orthorhombic indium(I) bromide (InBr) (Cmcm, #63); GGA-PBE; me* 0.21 m0
SnGeSSe (Pm); rev-vdW-DF2; me* 0.31 m0
monoclinic GaInO3 (Cm, #8); GGA-PBEsol; me* 0.18 m0
monoclinic PdBrCl (Cc, #9), (1+1) SL; rev-vdW-DF2; me* 0.65 m0
tetragonal Cs2HgPbF6 (P4/mmm, #123), (1+1) SL; GGA-PBEsol; me* 0.48 m0
CdMgZn2Se4 (P-42m); GGA-PBE; me* 0.11 m0
GeCAs2O (Cc); GGA-PBEsol (remark: doubtful); me* 0.27 m0
ZnGeAsP (I212121), 1 + 1 superlattice; r2SCAN meta-GGA (remark: doubtful); me* 0.21 m0
HfSiO4 (P21/c); PW91; me* 1.43 m0
ZnCdSeTe (Pmm2), 3 + 3 superlattice; PBE+D3(BJ); me* 0.06 m0
ScInN2 (P3m1), 4 + 4 superlattice; GGA-PBE; me* 0.21 m0
paraelectric lithium tantalate; GGA-PBE (remark: doubtful); me* 0.64 m0
trigonal ZnCdTe2 (P3m1, #156), (4+4) SL; GGA-PBE; me* 0.06 m0
monoclinic HfZrSiGeO8 (P2, #3), (2+2) SL; GGA-PBEsol (remark: doubtful); me* 2.05 m0
orthorhombic sodium niobate (NaNbO3) (Amm2, #38); r2SCAN meta-GGA; me* 0.52 m0
orthorhombic CdHgS2 (Pca21, #29), (2+2) SL; GGA-PBEsol; me* 0.04 m0
orthorhombic Sc2AlN3 (Immm, #71); GGA-PBE (remark: doubtful); me* 0.32 m0
rhombohedral BiAlO3; RPBE; me* 0.41 m0
trigonal ScLuO3 (P3m1, #156); GGA-PBE; me* 1.04 m0
tetragonal NaAgCl2 (P4/nmm, #129), (2+2) SL; GGA-PBE; me* 0.36 m0
monoclinic ZrSnS3Te (P21, #4), (4+4) SL; GGA-PBE; me* 1.02 m0
orthorhombic InAl3As4 (Amm2, #38); r2SCAN meta-GGA (remark: doubtful); me* 0.31 m0
tetragonal MgZnO2 (P4/mmm, #123); DFT-LDA; me* 0.25 m0
h-ScN (P63/mmc); GGA-PBEsol; me* 0.33 m0